First-principles data

formula  case  theory  remark  mean ICOHP in the starting surface of the molybdenum–molybdenum back bonds that remain intact, surface Mo subsequently bonded to 2 added S [eV]  mean ICOHP of the intact Mo–Mo back bonds after modification, for surface Mo bonded to 2 added S [eV]
S-covered Mo(110) at a coverage of 10.7 S atoms/nm², starting from the clean surface  cell area 0.84 nm²  r²SCAN+rVV10  from a provisional projection  -2.27  -2.09